With HSE06 ΔSCF on r²SCAN+rVV10 geometries, we obtain for a C atom (in a molecule with no bond to the surface; bonded to 3 H and N; one of 6 alike) of intact adsorbed ZrCp(NMe2)3 on β-Si3N4(0001) surface with 6.0 NH2 and 6.0 NH groups per nm² (adsorbate coverage of 0.67 per nm²) (remark: not checked against measurements) a ΔE_B(C 1s) vs. gas-phase CpZr[N(CH3)2]3 (C bonded to 3 H and N) of -0.98 eV. Calculations on an O atom (bonded to 3 In and 1 Ga; 2.94 Å from the defect) at interstitial H (charge +1; as a hydroxyl; nearest metals Ga at 2.5 Å, In at 2.6 Å, In at 2.8 Å, In at 2.8 Å and In at 3.1 Å) in a-InGaZnO (In:Ga:Zn = 2:3:1) with DFT (r2SCAN) (remark: not checked against measurements; a learned potential made the glass; without the cell's charged background, about 0.2 eV higher per unit of positive charge; with the core hole its sign may differ) yield an initial-state oxygen 1s core-electron binding energy minus its mean value in the film without defects of 0.03 eV and an initial-state O 1s core-level shift (CLS) from the same atom's binding energy in the pristine structure of 0.01 eV. Calculations on a vacancy–Hf defect pair (VAl–HfAl) in zinc blende aluminium arsenide (at the energy minimum of the migration path) with hybrid DFT (HSE06) (remark: not checked against measurements) yield a V_rel (q = -2, E_F = VBM) of -8.1 Å^3 and a V_rel (q = -2, E_F = CBM) of -1.2 Å^3. With DFT (r2SCAN), we obtain for an In atom (bonded to 5 O; 3.86 Å from the defect) at interstitial H (charge -1; as a hydroxyl; nearest metals In at 2.4 Å, Ga at 2.6 Å, In at 2.8 Å, Ga at 3.1 Å and Ga at 3.3 Å) in a-In-Ga-O (cation ratio In:Ga = 1:1) (remark: such values missed their lab check, which had only other elements; a learned potential made the glass; metals trap two of the electrons, and in HSE06 such forms are almost never as stable as charge +1) a C_Q(¹¹⁵In) of -165 MHz and a quadrupolar asymmetry of 0.32. With hybrid DFT (HSE06), we obtain for La at the Hf position (LaHf) in hafnon (hafnium(IV) silicate) (charge +1, spin 1, about C1 symmetry, nucleus: O with 1 Si at 1.65 Å and 2 Hf at 2.16 to 2.29 Å, 2.26 Å from the atom with the most spin) (remark: the defect's images may have set the spin's place) a principal component of A(¹⁷O) with the smallest absolute value of -0.22 MHz, a ¹⁷O A-tensor eigenvalue of intermediate magnitude of 0.41 MHz, a ¹⁷O HFC principal value A_ii (greatest in magnitude) of -78.5 MHz and a core contribution to the ¹⁷O Fermi contact term of 22.1 MHz. With RPBE//rev-vdW-DF2, we obtain for OH adsorbed on Mo(110) with an I precoverage of 5.3 nm⁻² (cell cross-section 1.12 nm^2) (remark: the same calculation in rev-vdW-DF2 missed its lab check on clean surfaces; the layer rearranges into a higher form than its reference, and a lower one may exist) a reaction energy of formation from gaseous H2O and gaseous H2 of -0.34 eV and a change in adsorption energy relative to the clean surface (positive = weaker binding) of 0.54 eV. Calculations on an intermediate of the gas-phase oxidative addition Rh(EtCp) + PH3 → RhH(EtCp)(PH2) (S = 1, with both the original and the newly formed bonds) with ωB97M-V//ωB97X-D3(BJ) (remark: not checked against measurements) yield an enthalpy minus the summed enthalpies of the isolated reactants, all at 298 K of -101.1 kJ/mol. With r²SCAN+rVV10//rev-vdW-DF2, we obtain for surface decomposition of Rh(PF3)* to Rh* + PF3* over Rh(100) (remark: the same calculation in rev-vdW-DF2 missed its lab check; a ligand is bound by another atom than usual; the saddle is mainly another motion than the bond's breaking) a barrier height from the adsorbed reactant to the transition state of 0.02 eV.